We ran PBEsol on L12 Al3Sc (Pm-3m) and found that its a-axis length is 4.0712 Å. Experimentally, it has a = 4.1 Å (Cu3Au type).